Computed values

Q: What does PBEsol on HSE06 geometries give for Lu on Hf's site next to Sn on Hf's site in monoclinic HfO2 [P21/c] (charge +1, spin 1, about C1 symmetry, nucleus: Hf with 7 O at 2.01 to 2.34 Å, 3.77 Å from the atom with the most spin) (remark: the isotropic part lacks core polarization)?
A: The isotropic ¹⁷⁷Hf hyperfine coupling a is -8.75 MHz and the axial ¹⁷⁷Hf hyperfine coupling b (A∥ = a + 2b) is 0.75 MHz.